Computed values

At the HSE (33% exact exchange) defect energies in mass action level, zinc-doped GaSb with a dopant concentration of 10^20.17 cm⁻³, grown at 700 °C and anion share 0.9 shows a log10 of the hole concentration in cm⁻³ of 20.16, a common logarithm of the compensating charge per cubic centimetre of 18.39 and a supersaturation of the dopant of -0.255 eV.
According to learned potential, on a structure that it relaxed and DFT didn't, the (001) surface of InBe2Cu5 (P4/mmm, no. 123) has an adsorption energy of atomic chlorine with the structure optimized and evaluated by a machine-learning potential of -1.28 eV, an adsorption energy E_ads of OH (structure optimized and energy computed with a machine-learning interatomic potential) of -0.06 eV and an adsorption energy difference E_ads(Cl) − E_ads(OH) from MLIP relaxations of -1.22 eV.
At the rev-vdW-DF2 level, cesium lithium tungstate (CsLiWO4) (F-43m, no. 216) shows an average volume per atom of 21.8 A^3/atom.
According to PBE, Zr3Ce (Pm-3m, no. 221) has a calculated density of 7.03 g/cm3, an energy relative to competing phases of 118 meV atom⁻¹, a cohesive energy E_c of 5.62 eV/atom and an electronic density of states at the Fermi level N(E_F) of 1.96 per eV per atom.